Calculated properties

[r²SCAN0+SOC] Pb₇Se₅Te₂ [R3̄m]: calculated VBM–CBM gap = 0.75 eV